## Mo(100)–GaSe monolayer interface
r2SCAN+rVV10 results
remark: the sheet didn't stay whole
ideal work of separation (unrelaxed): 4.780 J/m²
equilibrium interlayer distance deq: 1.744 angstrom
contact work function: 3.909 eV
ΔE_vac on adding the sheet: 1.149 eV

## HfSi/InGaP2(001) metal-semiconductor junction
DFT (r2SCAN) results
interfacial energy σ: 0.63 J/m²

## cubic ThTe(100) grown on cubic LiAlSi(110)
r2SCAN+rVV10 results
minimum interfacial distance: 2.91 angstrom
interface dipole Δ: 0.40 eV

## ZrSi/InAlP2(001) metal-semiconductor junction
DFT (r2SCAN) results
interfacial energy σ: 0.53 J/m²

## orthorhombic ScAlO3(001) covered by orthorhombic Cu2GeTe3(010)
r2SCAN+rVV10 with HSE06 band edges results
remark: this method failed a lab check: a barrier's change between two metals on one substrate
n-type SBH: 3.19 eV
p-type SBH: 3.35 eV

## Sn/AlGaN2(0001) metal-semiconductor junction
r2SCAN with HSE06 band edges results
remark: this method failed its lab check
n-type SBH: 1.71 eV
p-type SBH: 2.47 eV

## Mg-for-Ga/In substitution at the TiN(001)/In0.5Ga0.5As(001) heterointerface, 1.44×10¹⁴ cm⁻²
DFT (r2SCAN) results
remark: an idealized interface; this method failed its lab check on Si and Ge
energy change on moving the impurity from the main interface site to the In site in the bulk of In0.5Ga0.5As: 0.62 eV
energy change on moving the impurity from the main interface site to the Ga site in the bulk of In0.5Ga0.5As: 0.49 eV
relative energy (Ga-site substitution in the 6th In0.5Ga0.5As atomic layer vs. main interfacial site): 0.38 eV
total energy with the impurity replacing In in the fourth atomic layer of In0.5Ga0.5As minus that with it at the main interface site: 0.29 eV
total energy with the impurity replacing Ga in the fourth atomic layer of In0.5Ga0.5As minus that with it at the main interface site: 0.00 eV
E_rel (Ga site, In0.5Ga0.5As atomic layer 2, main interface site = 0): 0.14 eV

## hexagonal WN(0001) grown on cubic ZrO2(111)
r2SCAN+rVV10 results
minimum interfacial distance: 2.15 angstrom
interface dipole Δ: 1.24 eV

## V3B2/AlGaN2(000-1) metal-semiconductor junction
r2SCAN with HSE06 band edges results
remark: this method failed its lab check
n-type SBH: 1.62 eV
p-type SBH: 2.56 eV

## Zr5Si3/ZnO(10-10) metal-semiconductor junction
r2SCAN with HSE06 band edges results
remark: this method failed its lab check
n-type SBH: -0.59 eV
p-type SBH: 3.09 eV

## orthorhombic BaTiO3(010) on orthorhombic LaFeO3(100)
r2SCAN+rVV10 with HSE06 band edges results
barrier height for holes going from BaTiO3 to LaFeO3: -0.78 eV
barrier height for electrons going from LaFeO3 to BaTiO3: -0.92 eV

## TiSb2 on Ge(111)
DFT (r2SCAN) results
interfacial energy σ: 0.85 J/m²